{"compound": "ordered MgTe0.25Se0.75", "space_group": "R3m", "system": "-3% biaxial strain in the (0001) plane", "method": "DFT-PBE", "electron effective mass [m_e]": 0.19}
{"compound": "Cu2ScAlO4", "space_group": "P-3m1", "method": "DFT-PBEsol", "electron effective mass [m_e]": 0.61}
{"compound": "SeO2", "space_group": "Pmc2_1", "system": "+1% biaxial strain in the (001) plane", "method": "PBE+D3(BJ)", "electron effective mass [m_e]": 0.96}
{"compound": "bronze-phase TiO2", "system": "+1.2% uniaxial strain along [010]", "method": "DFT-PBEsol", "electron effective mass [m_e]": 2.13, "measured": "unstrained TiO2 (anatase, I41/amd): electron mass 1 m_e (single crystal)"}
{"compound": "HfZrTi2O8", "space_group": "Cmm2", "system": "-1% uniaxial strain along [100]", "method": "DFT-PBEsol", "remark": "doubtful: the result may have an error that comes from the set-up or the analysis", "electron effective mass [m_e]": 1.25}
{"compound": "MnO", "space_group": "R-3m", "method": "DFT-PBEsol", "electron effective mass [m_e]": 0.32}
{"compound": "ordered Hf0.2Zr0.8O2", "space_group": "R-3m", "system": "at 15 GPa", "method": "r2SCAN+D3(BJ)-ATM", "electron effective mass [m_e]": 0.86}
{"compound": "WMoS4", "space_group": "P-3m1", "method": "DFT-PBE", "electron effective mass [m_e]": 0.65}
{"compound": "zincblende GaAs", "space_group": "F-43m", "system": "-1% biaxial strain in the (110) plane", "method": "DFT-PBE", "remark": "doubtful: the gap is so narrow that the bands may be inverted", "electron effective mass [m_e]": 0.02, "measured": "unstrained GaAs (zincblende, F-43m): electron mass 0.068 m_e"}
{"compound": "Cu3TeS3Cl", "space_group": "R3m", "system": "+0.5% biaxial strain in the (11-20) plane", "method": "PW91", "electron effective mass [m_e]": 0.38}
{"compound": "HfOS", "space_group": "P2_13", "method": "revPBE", "electron effective mass [m_e]": 0.92}
{"compound": "KScAg4O4", "space_group": "I-4m2", "system": "at 5 GPa", "method": "mBJ", "electron effective mass [m_e]": 0.55}